Within rVV10, MnNb2Se6 [C2/m] (remark: not the ground state) is found to have a formation enthalpy of -0.63 eV/atom.

Na2BrI [R-3m] was studied in SevenNet-l3i5 (machine-learned potential), where its formation enthalpy equals -1.50 eV/atom.

Mn3Ni [Pm-3n] was studied in TM (remark: doubtful: it includes the strain energy of another functional's geometry), where its formation enthalpy equals 0.09 eV/atom.

Within RPA@r2SCAN, C12 Zr1 [Fm-3m] is found to have a formation enthalpy of 2.29 eV/atom.

Al3 Ga3 N4 P2 [P3m1] was studied in MACE-MPA-0 (machine-learned potential), where its formation enthalpy equals -0.68 eV/atom.

LaSbO4 [I41/a] was studied in HSE06, where its formation enthalpy equals -2.43 eV/atom.

Within r²SCAN, Hg1 K1 Rb1 Sb1 [P6₃mc] is found to have a formation enthalpy of -0.36 eV/atom.

C6 Co1 Cs2 K1 N6 [Fm-3m] was studied in rSCAN, where its formation enthalpy equals -0.25 eV/atom.